Simulation summary

CoZn4O5 [No. 156] | PET-OMat-S (machine-learned potential) | atomic volume: 12 A^3/atom
Mg3Al2SnO8 [No. 8] | r²SCAN+D3(BJ) | me*: 0.37 m_0
HfZrO4 [No. 115], ε_[110] = -1.6%, uniaxial | DFT-PBE | me*: 0.89 m_0
VTaSe4 [No. 187], (0001) in-plane biaxial strain of -0.8% | PBE+D3(BJ) | mean density of states in a window of roughly ±0.2 eV centred on EF: 0.626 states/eV per atom | spin polarisation near the Fermi level: -20.87 % | maximum atom-resolved spin moment: 0.808 μ_B | elastic strain energy: 1.758 meV per atom | mean in-plane stress σ∥ (positive = tensile): -1.634 GPa
TaNb4N5 [Amm2], +2.25% biaxial strain in the (001) plane | DFT-r2SCAN | atomic volume: 11 A^3/atom
Fe2CuNi [No. 156] | DFT-PBE | Drude ħω_p (c-axis component): 4.787 eV | direction-averaged resistivity scaling figure of merit (ρ0λ): 8.566 10⁻¹⁶ Ω m² | ρλ perpendicular to the c-axis: 7.147 10⁻¹⁶ Ω m² | ρλ along the c-axis: 14.21 10⁻¹⁶ Ω m²
In2AlAs2Sb [Imm2], -1.2% uniaxial strain along [001] | PET-OMAD-S (machine-learned potential) | atomic volume: 28 A^3/atom
ZnSe [No. 180] | Stillinger-Weber (force field) | lowest q = 0 optical phonon frequency ν_opt (minus sign if imaginary): 77.76 cm^-1
PbNi2O3 [No. 65], external pressure of 2 GPa | DFT (LDA) | mean density of states in a window of roughly ±0.2 eV centred on EF: 0.663 states/eV per atom | spin polarisation near the Fermi level: -22.04 % | maximum atom-resolved spin moment: 0.173 μ_B
Li2TaVO6 [No. 148] | DFT-PBE (remark: doubtful) | hole effective mass mh* harmonically averaged over directions: 1.933 m_0
L12 TiRh3, in the HfRh3 lattice | DFT-PBEsol | mean nearest-neighbour distance: 2.750 angstrom | average Ti-site bond length (12 nearest neighbors): 2.750 angstrom
Ni6SbTe2 [No. 107] | WC | mean density of states in a window of roughly ±0.2 eV centred on EF: 0.769 states/eV per atom